We ran r²SCAN on HSE06 geometries on Si on Hf's site next to Y on Hf's site in HfSiO4 (space group I41/amd) (charge 0, spin 1/2, about Cs symmetry, nucleus: Hf with 8 O at 2.11 to 2.29 Å, 4.64 Å from the atom with the most spin) (remark: a lower, rearranged state exists; the isotropic part lacks core polarization) and found that its isotropic hyperfine coupling constant of ¹⁷⁷Hf is -1.39 MHz and its ¹⁷⁷Hf anisotropic hyperfine parameter b (A∥ = a + 2b) is -0.04 MHz.
We ran PBEsol on HSE06 geometries on Hf on La's site next to a vacancy of La in hexagonal La2O3 (space group P-3m1) (charge -3, spin 1/2, about C1 symmetry, nucleus: Hf with 5 O at 1.99 to 2.13 Å, part of the defect, 4.05 Å from the atom with the most spin) (remark: not fully relaxed; probably depends on the cell's size; the isotropic part lacks core polarization) and found that its isotropic hyperfine coupling constant of ¹⁷⁷Hf is 24.8 MHz and its ¹⁷⁷Hf anisotropic hyperfine parameter b (A∥ = a + 2b) is 0.16 MHz.
When the complex formed by hafnium-site tungsten and zirconium-site lanthanum in HfZrO4 (space group Pc, no. 7) (polar orthorhombic phase, Hf and Zr in alternate (001) planes, charge -2, spin 3/2, about C1 symmetry, nucleus: Hf with 7 O at 2.04 to 2.25 Å, 3.41 Å from the atom with the most spin) is calculated with HSE06 (remark: hardly checked against measurements for such a metal; the isotropic part lacks core polarization), the isotropic hyperfine coupling constant of ¹⁷⁷Hf is 3.90 MHz and the ¹⁷⁷Hf anisotropic hyperfine parameter b (A∥ = a + 2b) is 0.17 MHz.
When the complex formed by hafnium-site silicon and hafnium-site indium in monoclinic HfO2 (charge 0, spin 1/2, about C1 symmetry, nucleus: Hf with 7 O at 2.05 to 2.23 Å, 3.1 Å from the atom with the most spin) is calculated with PBEsol on HSE06 geometries (remark: a lower, rearranged state exists; the isotropic part lacks core polarization), the isotropic hyperfine coupling constant of ¹⁷⁷Hf is -7.98 MHz and the ¹⁷⁷Hf anisotropic hyperfine parameter b (A∥ = a + 2b) is -0.36 MHz.
When the complex formed by silicon-site phosphorus and silicon-site hafnium in β-Si3N4 (space group P6_3/m, no. 176) (charge 0, spin 1/2, about C1 symmetry, nucleus: Hf with 5 N at 1.99 to 2.71 Å, part of the defect and with the most spin) is calculated with HSE06 (remark: hardly checked against measurements for such a metal; this charge is never the stable one; the orbital term is left out, and may be large; the isotropic part lacks core polarization), the isotropic hyperfine coupling constant of ¹⁷⁷Hf is 52.7 MHz and the ¹⁷⁷Hf anisotropic hyperfine parameter b (A∥ = a + 2b) is 16.3 MHz.
When Cl on O's site next to Hf on Al's site in alpha-Al2O3 (space group R-3c) (charge +1, spin 1/2, about C1 symmetry, nucleus: Hf with 5 O at 2.00 to 2.22 Å and 1 Cl at 2.37 Å, part of the defect and with the most spin) is calculated with HSE06 (remark: hardly checked against measurements for such a metal; the orbital term is left out, and may be large; the isotropic part lacks core polarization), the isotropic hyperfine coupling constant of ¹⁷⁷Hf is -65.5 MHz and the ¹⁷⁷Hf anisotropic hyperfine parameter b (A∥ = a + 2b) is -18.0 MHz.